| crystal | system | functional | remark | energy relative to the antipolar Pbca film [meV per formula unit] |
|---|---|---|---|---|
| Al-doped, O-deficient tetragonal ZrO₂ (P42/nmc) with Al on 12.5% of cation sites and compensating vacancies on 3.12% of O sites | coherent with the (111) plane of the polar phase at -2% biaxial strain, in its own most stable orientation, one SQS supercell (Zr₂₈Al₄O₆₂) | r2SCAN | the same calculation in r2SCAN+rVV10 missed its lab check; the tetragonal cell is distorted, and is tetragonal only on average | -89.0 |
| tetragonal (P42/nmc) ZrO2 with Sc on 12.5% of the cation sites and compensating vacancies on 3.12% of the O sites | clamped to the polar phase's (111) plane at -2% biaxial strain, in its own lowest orientation, one quasi-random Zr28Sc4O62 cell | r2SCAN+rVV10 | this method missed its lab check | -30.5 |